Computed values

Q: What does WC give for trigonal AuTlSeTe [P3m1] (at 2 GPa)?
A: The mean Fermi velocity is 2.964 10⁵ m/s.

Task: estimate the r2SCAN meta-GGA result for a nanosheet of BiSbSe$_2$Te (-1% biaxial strain in its plane).
Answer: lowest optical phonon at the zone centre (negative if imaginary) 44.87 cm⁻¹